DFT results

At the r2SCAN level, Pd₂MgBa (Pmmn) shows a nearest neighbours (Mg–Pd) of 2.67 Å and a nearest neighbours (Ba–Pd) of 3.30 Å.
At the r2SCAN+U level, Cr₂Mn₃O₈ (C2/m) shows a volume of 10.5 Å³/atom.
At the r2SCAN level, Ru₃MnTi₄ (P4/mmm) shows a plasma frequency of 3.66 eV, a rms Fermi velocity of 4.87 ×10⁵ m/s, a resistivity times mean free path of 19.0 ×10⁻¹⁶ Ω m², a lowest plasma frequency of 2.47 eV, a highest plasma frequency of 4.12 eV and a resistivity times mean free path along best axis of 15.0 ×10⁻¹⁶ Ω m².
At the r2SCAN level, Ga₂Zn₆Mg (Immm) shows a states at the Fermi level per eV per atom of its element (Zn 3d) of 0.009, a states at the Fermi level per eV per atom of its element (Ga 4s) of 0.15 and a states at the Fermi level per eV per atom of its element (Ga 4p) of 0.29.
According to r2SCAN+rVV10, BaSrIrSi (R3m) has a states at the Fermi level per eV per atom of its element (Ba 5d) of 0.85, a states at the Fermi level per eV per atom of its element (Sr 4d) of 0.65, a states at the Fermi level per eV per atom of its element (Ir 5d) of 0.72 and a states at the Fermi level per eV per atom of its element (Si 3p) of 0.69.
According to r2SCAN+rVV10, LaBaLiBr₆ (P-31c) has an energy of formation of -2.17 eV/atom.
At the r2SCAN level, AuPd₃La₂Ge₄ (P-4m2) shows a unscreened plasma energy of free electrons of 4.79 eV, a least unscreened plasma energy over polarisations of 3.82 eV, a lowest plasmon of 12.70 eV, a plasmonic quality −ε1/ε2 at 633 nm of 0.09, a sunlight absorbed by an opaque piece of 42 % and a daylight through a 10 nm film of 33 %.
According to HSE06, Cd₂AcNaO₄ (I4/mmm) has a theoretical band gap of 1.15 eV.
According to r2SCAN, GaPt₃La₂Ge₄ (P-4m2) has an electrons per atom (filled shells, Ge 4p) of 2.7 and a band centre from the Fermi level (filled shells, Ge 4p) of -3.76 eV.
At the r2SCAN level, IrTiBaO₆ (P312) shows an energy above hull of 35 meV/atom, a cohesive energy of 5.63 eV/atom, a density of 5.85 g/cm³ and a formation energy with spin-orbit coupling of -2.203 eV/atom.
According to r2SCAN, PbGeO3 (R-3) has an electrons per atom (filled shells, Pb 6s) of 1.8, a band centre from the valence band top (filled shells, Pb 6s) of -5.41 eV, an electrons per atom (filled shells, Pb 6p) of 1.0, a band centre from the valence band top (filled shells, Pb 6p) of -2.91 eV, an electrons per atom (filled shells, Ge 4s) of 0.5 and a band centre from the valence band top (filled shells, Ge 4s) of -7.74 eV.
According to r2SCAN, Sc2MgIr4Ga (P4/mmm) has a plasma frequency of 5.26 eV, a rms Fermi velocity of 7.31 ×10⁵ m/s, a resistivity times mean free path of 13.7 ×10⁻¹⁶ Ω m², a lowest plasma frequency of 5.25 eV, a highest plasma frequency of 5.28 eV and a resistivity times mean free path along best axis of 13.4 ×10⁻¹⁶ Ω m².